Simulation summary

HSE06 hybrid DFT run on SiO2 on Si(001), Si dangling bond (backed by three Si, a centre of the Pb family) with added H near the interface, 1.0 Å into the Si from interface 1 (remark: one site in one model; a lower structure may be missing; this method missed its lab check) finished: binding energy (positive = bound) relative to interstitial H located 7.1 Å into the Si, with the Fermi level at the Si valence band maximum = 2.09 eV, E_bind w.r.t. interstitial H lying 7.1 Å into the Si (mid-gap Fermi energy in Si, positive for exothermic binding) = 2.65 eV, Eb (relative to H_i at 7.1 Å depth in Si, EF = EC of Si, positive if bound) = 2.20 eV